DFT results

When an In atom (neighbours O at 2.10, 2.11, 2.12, 2.14, 2.15 and 2.51 Å; nearest metal Zn at 3.09 Å; 3.1 Å from the defect) at interstitial H (charge +1; as a hydroxyl; nearest metals In at 2.5 Å, In at 2.7 Å, Ga at 2.7 Å, Ga at 2.9 Å and In at 3.1 Å) in InGaZnO₄ (amorphous) is calculated with LAK ΔSCF on r2SCAN geometries (remark: not checked against measurements; a learned potential made the glass; without the cell's charged background, about 0.2 eV higher per unit of positive charge), the core-level In 3d binding-energy shift (relative to its element's mean in the defect-free film) is 0.04 eV.